Calculated properties

r2SCAN run on Ce2TaC2 (Immm) finished: atomic volume = 16.9 Å3/atom
r2SCAN run on La3BiO3 (P42/mnm) finished: atomic volume = 22.6 Å3/atom
r2SCAN run on Ag2CuAsS4 (I-4) finished: atomic volume = 21.0 Å3/atom
r2SCAN run on CaGaGeN3 (Cc) finished: atomic volume = 12.9 Å3/atom
HSEsol run on Cd15Zn16AlPTe31 (Cm) finished: atomic volume = 30.4 Å3/atom
r2SCAN run on LiCa3YMg3SeS7 (Cm) finished: atomic volume = 20.6 Å3/atom
HSE06+D3 run on BiCuOI2 (R3m) finished: atomic volume = 24.6 Å3/atom
r2SCAN+rVV10 run on Na8Au2Te5Cl30 (P-1) finished: atomic volume = 26.6 Å3/atom